Simulation summary

An O atom (bonded to 2 In and 1 Ga; 3.02 Å from the defect) at interstitial H (charge -1; as H on metal; nearest metals Zn at 1.7 Å, In at 2.1 Å, Zn at 2.9 Å, In at 2.9 Å and Ga at 3.3 Å) in low-density a-InGaZnO4 model with ρ = 4.75 g·cm⁻³ was studied in r²SCAN (remark: not checked against measurements; a learned potential made the glass; usually not the lowest form at this charge; without the cell's charged background, about 0.2 eV higher per unit of positive charge; with the core hole its sign may differ), where its initial-state O 1s binding-energy shift (relative to its element's mean in the defect-free film) equals -0.13 eV and its initial-state O 1s binding-energy shift (relative to the same atom without the defect) equals -0.06 eV.